Simulation summary

HSE06 on r²SCAN geometries gives a Ga atom (bonded to 5 O; 3.67 Å from the defect) at an O vacancy holding one H (charge -1; as H on metal; the missing O was bonded to 1 Ga and 3 Zn; nearest metals Zn at 2.0 Å, Ga at 2.2 Å, Zn at 2.5 Å, Zn at 2.5 Å and Zn at 2.7 Å) in InGaZnO4 in a low-density amorphous state at 5.53 g/cm³ (remark: such values missed their lab check; a learned potential made the glass; it may ionize in a larger cell; metals trap two of the electrons, and in HSE06 such forms are almost never as stable as charge +1) a quadrupole coupling C_Q of ⁷¹Ga of -9.1 MHz.